DFT results

crystal & space group & case & measured & method & remark & electron affinity [eV] \\
\hline
(010)-oriented In4GaAs2Sb3 surface & Cm & 4.4 Å film & - & r2SCAN & - & 3.65 \\
(100)-oriented monoclinic InGaO3 surface & - & 6.4 Å film & - & PBEsol & - & 4.87 \\
(11-20)-oriented MgS2 surface & R-3m & 15.9 Å film & - & PBE & - & 4.17 \\
Ta2Se5 & Pmmn & 2D slab, 1 layer & - & r2SCAN+rVV10 & - & 5.37 \\
VReSeS3 & - & 2D slab & - & MS2 & doubtful & 4.29 \\
BiSb5Te9 & Cm & 2D slab, 1 layer & - & PBE+D3(BJ) & - & 4.19 \\
rhombohedral GeSb2Te4 & - & 2D slab, 1 layer & - & PBE+D2 & - & 4.09 \\
(100)-oriented InAl2P3 surface & Cmc21 & 12.0 Å film & - & PBE & - & 3.94 \\
InGaSSe & R3m & 2D slab, 3 layers & - & PBE+D3(BJ) & doubtful & 5.33 \\
(110)-oriented In2Si2O7 surface & C2/m & 10.5 Å film & - & PBEsol & - & 5.24 \\
SrZrO3 & Pnma & (100) surface, 8.7 Å film & - & HSE06@PBE & - & 1.74 \\
(110)-oriented chalcopyrite MgGeAs2 surface & - & 10.6 Å film & - & PBEsol & - & 4.35 \\
Sc3In2AlN6 & C2/m & (100) surface, 14.3 Å film & - & revPBE & - & 3.10 \\
(11-20)-oriented Ga3AsSb2 surface & P3m1 & 8.6 Å film & - & PBE & - & 3.98 \\
BiSbSeTe2 & R3m & 2D slab, 1 layer & - & r2SCAN+D3(BJ) & doubtful & 4.43 \\
CrSBr & Pmmn & 2D slab, 1 layer & - & HSE03 & - & 5.17 \\
(11-20)-oriented ScGaZnO4 surface & R3m & 6.5 Å film & - & PBEsol & - & 3.50 \\
WMoTe4 & Cm & sheet, 1 layer & - & PBE+D3(BJ) & - & 3.58 \\
InSb & - & (110)-oriented film, about 9 Å thick, with As for the outermost Sb & - & LDA & - & 4.30 \\
AlBN2 & - & (11-20)-oriented film, about 9 Å thick ({110} on the underlying cubic axes), with Sb for the outermost N & - & PBE+D3(BJ) & - & 3.56 \\
BN & - & neutral missing N atom in a sheet, 32-atom cell & - & RPBE & - & 2.56 \\
(100)-oriented GeSiO4 surface & P-421m & 6.5 Å film & - & HSE06@PBE & - & 5.07 \\
SnGeSb2Te5 & Cm & (010) surface, 6.1 Å film & - & r2SCAN+rVV10 & - & 3.74 \\
(100)-oriented In3P2As surface & I-4m2 & 4.3 Å film & - & PBE & - & 3.60 \\
alpha-cristobalite GeO2 & P41212 & (100) surface, 5.0 Å film & - & PBE & - & 4.77 \\
(010)-oriented ferroelectric orthorhombic ZrO2 surface & - & 5.1 Å film & ZrO2 (phase not stated): electron affinity 2.5 eV & PBEsol & - & 3.92 \\
Cd6S3TeSe2 & P31m & (10-10) surface, 6.5 Å film & - & PBE & - & 4.02 \\
Sn2SSe3 & P21/m & sheet, 2 layers & - & PBE0@PBE & - & 4.71 \\
alpha-quartz SiO2 & P3221 & (0001) surface, 9.1 Å film & SiO2 (amorphous): electron affinity 0.9 eV (298 K) & HSE06@PBE & - & 4.00 \\
TlIn2I3 & - & sheet & - & r2SCAN & - & 2.50 \\
(010)-oriented AgGaSSe surface & Cc & 12.3 Å film & - & HSE06@PBE & - & 4.14 \\
MoSTe & P63mc & 2D slab, 2 layers & - & LDA & doubtful & 3.59 \\